Simulation summary

crystal & system & method & remark & magnitude of the vacuum-level step across the film [eV] \\
\hline
a free-standing (001) film of 6 cation layers cut from monoclinic (P21/c) Hf0.5Zr0.5O2 & Hf and Zr in alternate planes, with 3 H2O taken up on each face per 27 Å² cell & PBEsol on r2SCAN+rVV10 geometries & not checked against measurements; some molecules are loosely bound and turn easily; sensitive to the arrangement of H & 0.21 \\